PET-OMat-S (machine-learned potential) run on Al₃PAs₂ (Imm2, no. 44), at 4 GPa finished: average κL at 300 K = 44.69 W/m-K, directionally averaged lattice thermal conductivity at 300 K without isotope scattering = 44.69 W/m-K
PET-OMat-S (machine-learned potential) run on Ti₂Bi (I4/mmm, no. 139), +3% (100) biaxial strain finished: energy relative to the unstrained structure = 11.14 meV atom⁻¹, average in-plane normal stress (+ tensile, − compressive) = 2.782 GPa
MACE-MPA-0 (machine-learned potential) run on Sc₃GeSe₂ (Immm, no. 71) finished: B0 = 67 GPa
AM05 run on Ca₂PdCuP₂ (P6̄m2, no. 187) finished: cell volume per atom = 19 A^3/atom
HSE06 run on VAu₃ (Pm3̄m, no. 221) finished: c44 = 40.53 GPa, maximum spin magnetic moment on a single atom = 2.739 μ_B, Poisson's ratio νH in the Hill approximation = 0.381, longitudinal wave velocity of the polycrystalline aggregate = 3.383 km/s, polycrystalline transverse sound velocity = 1.486 km/s, elastic-constant Debye temperature TD = 192.4 K
PBEsol run on Ga₂Al₂N₃P (P3m1, no. 156), at the lattice parameters of In₂Al₂N₃P finished: frequency of the lowest Γ-point optical mode (negative values denote imaginary frequencies) = 79.54 1/cm
rVV10 run on As₂OS₂ (Cmc2₁, no. 36) finished: length of lattice vector a = 3.519 Å, lattice parameter b = 14.97 Å, lattice constant c = 7.749 Å, density ρ = 3.742 g/cm³, nearest-neighbor distance averaged over all atoms = 2.145 Å, mean nearest-neighbour distance of As = 2.068 Å
WC run on CaPbO₃ (C2/m, no. 12) finished: average electron effective mass = 0.30 m_0
PBEsol on HSE06 bands + spin-orbit coupling run on rock-salt MgO finished: orientation-averaged electron mobility at 300 K = 320.2 cm²/(V s), electron mobility parallel to the applied stress at 300 K = 320.2 cm²/(V s), average electron mobility perpendicular to the stress at 300 K = 320.2 cm²/(V s) [measured: electron mobility = 10 cm²/(V s) (rocksalt, 300 K, Hall mobility)]
r2SCAN run on VPtSi (Pnma, no. 62) (remark: not the ground state) finished: total magnetic moment per atom = 0.4 Bohr magnetons per atom
HSE06 run on Ge3Si (P3m1) finished: theoretical smallest direct gap = 0.592 eV
r2SCAN run on TiSiC₂ (P3m1, no. 156), at 6 GPa finished: length of lattice vector a = 3.213 Å, lattice constant c = 5.060 Å, density ρ = 3.670 g/cm³, nearest-neighbor distance averaged over all atoms = 1.898 Å, shortest C–neighbor distance in the first coordination shell = 1.859 Å, d_max from C to its first coordination shell = 2.094 Å